Computed values

Calculations on ordered Hf0.25Zr0.75 (Pmm2) with r²SCAN (remark: doubtful) yield a mean Fermi velocity of 3.462 10⁵ m/s.
Calculations on NiAs-type ScTe with HSE (remark: doubtful) yield a mean Fermi velocity of 4.700 10⁵ m/s.
Calculations on Pt2Si (Immm) (on the lattice of Cu2Si) with r²SCAN (remark: doubtful) yield a mean Fermi velocity of 6.108 10⁵ m/s.
With LAK, we obtain for AgIn (P4/nmm) (remark: doubtful) a mean Fermi velocity of 10.80 10⁵ m/s.